## AuAl<sub>2</sub> (Fm-3m), Sc diffusion by exchange with a vacancy, substitutional on the Al site, paired with an Al vacancy, chemical potentials limited by the elemental phases or spontaneous vacancy formation, competing compounds neglected
optB86b-vdW on r²SCAN geometries results
remark: the same calculation in r2SCAN missed its lab check; diffusion in real samples may be far faster
activation energy for diffusion including vacancy formation in the gold-rich limit: 1.89 eV
activation energy for diffusion including vacancy formation in the aluminum-rich limit: 2.55 eV

## alpha-Al<sub>2</sub>O<sub>3</sub>, Be<sub>Al</sub>, charge +2, spin 3/2, about C3 symmetry, nucleus: Be with 3 O at 1.58 Å, part of the defect, 2.84 Å from the atom with the most spin
r²SCAN on HSE06 geometries results
isotropic hyperfine coupling constant for ⁹Be: 0.25 MHz
⁹Be anisotropic hyperfine parameter b (A∥ = a + 2b): -0.15 MHz
C<sub>Q</sub>(⁹Be): 2.09 MHz
spin density integrated over the atom's Voronoi cell: -0.005 electrons

## a-SnO<sub>2</sub>, reaction Sn-O + HBr → Sn-Br + H-O of one molecule with one Sn-O bond, one 1.93 Å bond screened for a low transition-state energy, first shell of attacked Sn: 5 O, of leaving O: 2 Sn at 128° from the bond, before the molecule is introduced
r²SCAN+rVV10 results
remark: a learned potential made the glass
Bader charge on the attacked Sn atom: 2.50 e
atoms-in-molecules (AIM) net charge of the leaving oxygen: -1.23 e

## monoclinic ZrO<sub>2</sub>, (Ga<sub>Zr</sub>–F<sub>i</sub>) defect complex, charge -1, spin 1/2, about C1 symmetry, nucleus: Ga with 4 O at 1.90 to 1.97 Å, part of the defect, 3.56 Å from the atom with the most spin
PBEsol on HSE06 geometries results
remark: this charge is never the stable one
C<sub>Q</sub>(⁶⁹Ga): 22.9 MHz
spin density integrated over the atom's Voronoi cell: 0.000 electrons

## monoclinic Ga<sub>2</sub>O<sub>3</sub>, (Si<sub>Ga</sub>–Zn<sub>Ga</sub>) defect complex, charge +1, spin 1/2, on the Ga site with 4 O at a mean 1.84 Å and the Ga site with 4 O at a mean 1.84 Å, about C1 symmetry, nucleus: Ga with 4 O at 1.82 to 1.87 Å, 3.26 Å from the atom with the most spin
DD-PBE0 on HSE06 geometries results
remark: the sign means little, as η is near 1
C<sub>Q</sub>(⁶⁹Ga): 19.5 MHz

## Al<sub>7</sub>BN<sub>8</sub> (Cm), K<sub>Al</sub>, at the 4b lattice site of an ordered alloy, with 4 nitrogen neighbours averaging 1.90 Å from the site, atoms exchanged with the pure elemental phases
r²SCAN with HSE06 band edges results
remark: a lower state may be missing; not converged with the cell's size; not checked against measurements
formation energy with the Fermi level at midgap: 7.16 eV
favored charge state for the Fermi level at the gap center: -2 e

## single Sb impurity in phosphosilicate glass at 1 P : 8 Si, charge state q = +1, lowest-energy site per supercell, averaged over supercells
DFT-r2SCAN results
remark: the glass is a bond-switching model
Bader charge of Sb: 1.25 e
N↑ − N↓: 1.3 μ_B

## rutile GeO2 (P42/mnm), N on O's site, net spin 1 μB at charge +2 and 0 μB at charge +1, in a metastable form at charge +2
HISS + one-dimensional multiphonon theory with HSE06 coupling results
remark: one charge is never the lowest (negative U); the carrier changes its orbital on the way; other routes probably dominate; such values missed their lab check badly, and real capture can be far faster
electron-capture cross section of the +2 charge state at room temperature, direct multiphonon process: 3.2e-18 cm²

## bare Pt(111), ordered monolayer of the carboxylic acid C8H8O2 (R-COOH → RCOO* + ½ H2, R = benzyl), 5 molecules per nm², 2 per cell
optB88-vdW on rev-vdW-DF2 geometries results
remark: this kind of calculation missed its lab check; such changes were mostly too negative; noisy by about 0.05 eV
change in work function after coating (Δφ): -1.90 eV

## TaI5 adsorbed on Si-terminated TaSi2(10-12) precovered with 11.8 Si per nm², 1.53 nm² cell
RPBE//rev-vdW-DF2 results
remark: the same calculation in rev-vdW-DF2 missed its lab check on clean surfaces; an adsorbed state may be short-lived; the clean surface was searched harder than the layer
coverage-induced change in adsorption energy from the clean surface (positive if weaker): 0.83 eV

## the reaction HfH(cyclo[CCHCHCHCH])Cp(NH)* → HfHCp(NH)* + cyclo[CCHCHCHCH]* on Hf/N-terminated HfN(100)
harmonic transition-state theory on rev-vdW-DF2 results
remark: this method missed its lab check on barriers; only an estimate, as no saddle converged
log₁₀ of the forward rate constant k<sub>f</sub> (s⁻¹) at 200 °C: -2.2
log₁₀ of the forward rate constant k<sub>f</sub> (s⁻¹) at 300 °C: 0.3
log₁₀ of the forward rate constant k<sub>f</sub> (s⁻¹) at 400 °C: 2.2
base-10 logarithm of the per-site reverse rate constant in s⁻¹ at 300 °C and unit coverages: 5.7

## reaction AlH3(N(CH3)3)* → AlH2(N(CH3)3)* + H* on Al-terminated Al3Ti(110) precovered with 7.1 Br per nm², 1.4 nm² of surface per periodic cell
rev-vdW-DF2 results
remark: this method missed its lab check on clean surfaces' barriers; the surface itself rearranges; an adsorbed state may be short-lived; the layer has a lower arrangement that the search missed; the layer rearranges into a higher form than its reference, and a lower one may exist; the search may have missed a lower arrangement of the layer; may include a further rebuilding of the surface
activation energy (E<sub>a</sub>) relative to the adsorbed reactant state: 0.58 eV